DFT results

B2GP-PLYP-D3(BJ)//ωB97X-D3(BJ) predicts that the gas-phase ion-pair formation e⁻ + ReO2F3 → ReO2F2⁺ + F⁻ + e⁻ (remark: not checked against measurements) has a thermodynamic energy threshold E$_{thr}$ at 0 K of 9.94 eV.